According to HSE06+SOC, conduction-band electrons in NiSiTe [Pca2_1, orthorhombic] has a Seebeck coefficient at 300 K and a carrier concentration of 1e+18 cm⁻³ of 36 μV/K, a Seebeck coefficient at 300 K and a carrier concentration of 1e+19 cm⁻³ of 35 μV/K, a Seebeck coefficient at 300 K and a carrier concentration of 1e+20 cm⁻³ of 30 μV/K and a Seebeck coefficient at 300 K and a carrier concentration of 1e+21 cm⁻³ of -19 μV/K.
At the r²SCAN+SOC level, holes in ErLiGe [P-62m, hexagonal] (remark: The undoped crystal's own electrons and holes change the coefficient by 10 μV/K or more up to 10²⁰ per cm³ at 300 K, up to 10²⁰ at 600 K and up to 10²¹ at 900 K, and the second set's often at heavier doping and lower temperature too. Those values, of which some even have their sign reversed, hang on the overlap, and on giving electrons and holes the same relaxation time. r2SCAN can close a real gap. In the DFT code and without spin-orbit coupling, HSE06 gives these bands no gap) shows a Seebeck coefficient at 300 K and a carrier concentration of 1e+18 cm⁻³ of -34 μV/K, a Seebeck coefficient at 300 K and a carrier concentration of 1e+19 cm⁻³ of -31 μV/K, a Seebeck coefficient at 300 K and a carrier concentration of 1e+20 cm⁻³ of 12 μV/K and a Seebeck coefficient at 300 K and a carrier concentration of 1e+21 cm⁻³ of 26 μV/K.
At the r²SCAN+SOC level, conduction-band electrons in MgTb2Ge2 [P4/mbm, tetragonal] (remark: The undoped crystal's own electrons and holes change the coefficient by 10 μV/K or more up to 10²¹ per cm³ at 300 K, up to 10²¹ at 600 K and up to 10²¹ at 900 K, and the second set's often at heavier doping and lower temperature too. Those values, of which some even have their sign reversed, hang on the overlap, and on giving electrons and holes the same relaxation time. r2SCAN can close a real gap. In the DFT code and without spin-orbit coupling, HSE06 gives these bands no gap) shows a Seebeck coefficient at 300 K and a carrier concentration of 1e+18 cm⁻³ of 3 μV/K, a Seebeck coefficient at 300 K and a carrier concentration of 1e+19 cm⁻³ of 3 μV/K, a Seebeck coefficient at 300 K and a carrier concentration of 1e+20 cm⁻³ of 3 μV/K and a Seebeck coefficient at 300 K and a carrier concentration of 1e+21 cm⁻³ of 2 μV/K.
At the HSE06+SOC level, conduction-band electrons in Li2C6H4O8S2·2H2O [P-1, triclinic] (remark: The electrons are so heavy that they may hop rather than move in bands, which the calculation assumes) shows a Seebeck coefficient at 300 K and a carrier concentration of 1e+18 cm⁻³ of -696 μV/K, a Seebeck coefficient at 300 K and a carrier concentration of 1e+19 cm⁻³ of -498 μV/K, a Seebeck coefficient at 300 K and a carrier concentration of 1e+20 cm⁻³ of -300 μV/K and a Seebeck coefficient at 300 K and a carrier concentration of 1e+21 cm⁻³ of -105 μV/K.
At the r²SCAN+SOC level, holes in NaIO2F2 [Cmcm, orthorhombic] shows a Seebeck coefficient at 300 K and a carrier concentration of 1e+18 cm⁻³ of 804 μV/K, a Seebeck coefficient at 300 K and a carrier concentration of 1e+19 cm⁻³ of 606 μV/K, a Seebeck coefficient at 300 K and a carrier concentration of 1e+20 cm⁻³ of 408 μV/K and a Seebeck coefficient at 300 K and a carrier concentration of 1e+21 cm⁻³ of 207 μV/K.
At the r²SCAN+SOC level, holes in Cd3Te2Se [Cc] (remark: The undoped crystal's own electrons and holes change the coefficient by 10 μV/K or more up to 10¹⁸ per cm³ at 900 K, and the second set's often at heavier doping and lower temperature too. Those values hang on the gap, and on giving electrons and holes the same relaxation time. r2SCAN usually makes a gap too narrow. HSE06 gives these bands a gap of 1.23 eV) shows a Seebeck coefficient at 300 K and a carrier concentration of 1e+18 cm⁻³ of 474 μV/K, a Seebeck coefficient at 300 K and a carrier concentration of 1e+19 cm⁻³ of 283 μV/K, a Seebeck coefficient at 300 K and a carrier concentration of 1e+20 cm⁻³ of 122 μV/K and a Seebeck coefficient at 300 K and a carrier concentration of 1e+21 cm⁻³ of 37 μV/K.
At the r²SCAN+SOC level, conduction-band electrons in Cs3OCl [Pnma, orthorhombic] shows a Seebeck coefficient at 300 K and a carrier concentration of 1e+18 cm⁻³ of -371 μV/K, a Seebeck coefficient at 300 K and a carrier concentration of 1e+19 cm⁻³ of -184 μV/K and a Seebeck coefficient at 300 K and a carrier concentration of 1e+20 cm⁻³ of -57 μV/K.
According to HSE06+SOC, electrons in N2H9InP2O8 [Fdd2] has a Seebeck coefficient at 300 K and a carrier concentration of 1e+18 cm⁻³ of -394 μV/K, a Seebeck coefficient at 300 K and a carrier concentration of 1e+19 cm⁻³ of -204 μV/K and a Seebeck coefficient at 300 K and a carrier concentration of 1e+20 cm⁻³ of -63 μV/K.
At the HSE06+SOC level, conduction-band electrons in PdS2O8 [C2/m, monoclinic] shows a Seebeck coefficient at 300 K and a carrier concentration of 1e+18 cm⁻³ of -640 μV/K, a Seebeck coefficient at 300 K and a carrier concentration of 1e+19 cm⁻³ of -443 μV/K, a Seebeck coefficient at 300 K and a carrier concentration of 1e+20 cm⁻³ of -251 μV/K and a Seebeck coefficient at 300 K and a carrier concentration of 1e+21 cm⁻³ of -97 μV/K.
At the r²SCAN+SOC level, holes in Bi2Sr2Ba2S [I4/mmm, tetragonal] (remark: The undoped crystal's own electrons and holes change the coefficient by 10 μV/K or more up to 10¹⁸ per cm³ at 600 K and up to 10¹⁹ at 900 K, and the second set's often at heavier doping and lower temperature too. Those values hang on the gap, and on giving electrons and holes the same relaxation time. r2SCAN usually makes a gap too narrow. HSE06 gives these bands a gap of 0.60 eV) shows a Seebeck coefficient at 300 K and a carrier concentration of 1e+18 cm⁻³ of 446 μV/K, a Seebeck coefficient at 300 K and a carrier concentration of 1e+19 cm⁻³ of 255 μV/K, a Seebeck coefficient at 300 K and a carrier concentration of 1e+20 cm⁻³ of 94 μV/K and a Seebeck coefficient at 300 K and a carrier concentration of 1e+21 cm⁻³ of 15 μV/K.
At the HSE06+SOC level, conduction-band electrons in Be3ZnSe4 [P-43m, cubic] shows a Seebeck coefficient at 300 K and a carrier concentration of 1e+18 cm⁻³ of -489 μV/K, a Seebeck coefficient at 300 K and a carrier concentration of 1e+19 cm⁻³ of -293 μV/K, a Seebeck coefficient at 300 K and a carrier concentration of 1e+20 cm⁻³ of -117 μV/K and a Seebeck coefficient at 300 K and a carrier concentration of 1e+21 cm⁻³ of -29 μV/K.
According to r²SCAN+SOC, conduction-band electrons in strontium nitrate [Pa-3, cubic] (remark: The electrons are so heavy that they may hop rather than move in bands, which the calculation assumes) has a Seebeck coefficient at 300 K and a carrier concentration of 1e+18 cm⁻³ of -822 μV/K, a Seebeck coefficient at 300 K and a carrier concentration of 1e+19 cm⁻³ of -623 μV/K, a Seebeck coefficient at 300 K and a carrier concentration of 1e+20 cm⁻³ of -424 μV/K and a Seebeck coefficient at 300 K and a carrier concentration of 1e+21 cm⁻³ of -223 μV/K.